First-principles data

Crystal	Symmetry	System	Functional	Remark	Enthalpy of formation [eV atom⁻¹]
MgCdAsCl	P6̄m2	-	DFT (PBEsol)	-	-0.66
hafnium disilicide	Immm	-	MACE-MPA-0 (machine-learned potential)	doubtful: it relaxed to a cell whose proportions differ from the given one's by over 8%	-0.32
Pb2GeSn	P-4m2	-	SCAN	-	0.15
AuBO₂	R3̄m	-	revPBE	doubtful: it includes the strain energy of another functional's geometry	-0.39
VNbO₄	P4̄2₁m	magnetic ordering: ferromagnetic	rSCAN	doubtful: it includes the strain energy of another functional's geometry	-2.88
Zn₃Mn₄O₆F₆	I4̄3m	-	PBE+U	-	-1.88
Cd2SeTe	P3m1	-	SCAN	doubtful: it includes the strain energy of another functional's geometry	-0.56
TbNi₁₀Si₂	P4/nmm	-	DFT (PBE)	-	-0.44
MnFePt	Fmm2	-	DFT (PBE)	-	-0.12
La₂YTiO₆	P3m1	-	DFT (PBE)	-	-3.15
HfTa₂ZrSi₄	Pmm2	-	rev-vdW-DF2	doubtful: it includes the strain energy of another functional's geometry	-0.32
Pt₂Pd₃Ge₂Sn₃	P3m1	-	MS2	doubtful: it includes the strain energy of another functional's geometry	-0.21